First-principles data

formula; space group; theory; result
monoclinic Hf2TeSeH2Br2; Pm, no. 6; SevenNet-l3i5+D3(BJ) (machine-learned potential); "shear modulus (Hill average) 26.65 GPa; Young's modulus (Hill average) 70.37 GPa; Poisson's ratio (Hill average) 0.320"
Pt2NiIrAl6; P3m1; MACE-MPA-0 (machine-learned potential); "shear modulus (Hill average) 73.60 GPa; Young's modulus (Hill average) 190.6 GPa; elastic constant C11 235.8 GPa; elastic constant C12 99.42 GPa; elastic constant C13 110.2 GPa; elastic constant C33 288.6 GPa"